First-principles data

GGA-PBEsol run on Ta₆CrRu (I4/mmm, no. 139), Fe at the Ru position, 1 in 4 finished: electronic DOS in a window of about ±0.4 eV centered on the Fermi energy = 0.763 states/eV per atom
PBEsol+SOC run on EuCd₂Sb₂(0001) surface (P-3m1, no. 164), 7.4 Å film finished: magnetic moment = 1.39 Bohr magnetons per atom
GGA-PBEsol run on Cr₂Pd₆Ni (Fmmm, no. 69) (remark: not the ground state) finished: volume per atom = 13.7 Å3/atom
r²SCAN run on rhombohedral BiAlO₃ (R3c, no. 161), As at the Al position, 1 in 8 finished: median energy of optical transitions = 6.866 eV
r²SCAN run on Pt7Cu (Fm-3m), Sb substituting for Cu, 1 in 4 (remark: doubtful) finished: ΔE_sub = -0.23 eV
r²SCAN+D3(BJ) run on Y₄SnC₂Bi (P-6m2, no. 187), neutral Y-site vacancy (site 2 of 2), 32-atom cell (remark: doubtful) finished: electronic DOS in a window of about ±0.4 eV centered on the Fermi energy = 0.413 states/eV per atom
GGA-PBEsol run on BaSrInGaO₅ (Cm, no. 8) finished: average distance from Ba to its 9 nearest neighbors = 2.854 Å, average distance from Sr to its 9 nearest neighbors = 2.818 Å
r²SCAN run on CdAl₂SnO₆ (P-3m1, no. 164) finished: length of lattice vector a = 3.152 Å, unit-cell parameter c = 13.70 Å
r²SCAN run on Ca₆Pd₅ (C2/m, no. 12), Au at the Pd position (site 1 of 3), 1 in 15 finished: ΔE_sub = -0.36 eV
WC run on hexagonal WSi2 (P6222) finished: calculated ε(lowest unoccupied) − ε(highest occupied) = 0.022 eV
r²SCAN run on Ba2Pd4AuSn3 (P-4m2), neutral Sn vacancy (4-fold site), 40-atom cell finished: average outward movement of the atoms coordinating the defect site = 0.210 Å, largest displacement magnitude among host-lattice atoms = 0.214 Å
HSE run on Mo₃VSe₄Te₄ (P3m1, no. 156), S at the Te position (site 4 of 4), 25% S finished: calculated ε(lowest unoccupied) − ε(highest occupied) = 0.157 eV, M_tot per cell = 1 Bohr magnetons, largest local magnetic moment (spin contribution) = 1.237 Bohr magnetons
PET-MAD-S 1.6 (machine-learned potential) run on In3Al3As4Sb2 (P2), Mg substituting for In (next to 2 As and 2 Sb), 1 in 6 finished: ΔE_sub = -0.11 eV
SCAN run on Zr5Sc3Pb8 (Cm) (remark: doubtful: it includes the strain energy of another functional's geometry) finished: ΔE_mix vs. Pnma ScPb and Pnma ZrPb = -5.674 meV atom⁻¹
HSE run on Ta7BiGa4C4 (P-6m2), middle pair finished: electronic DOS in a window of about ±0.4 eV centered on the Fermi energy = 0.307 states/eV per atom
GGA-PBEsol run on VRu₃ (Cmcm, no. 63) finished: electronic DOS in a window of about ±0.4 eV centered on the Fermi energy = 1.165 states/eV per atom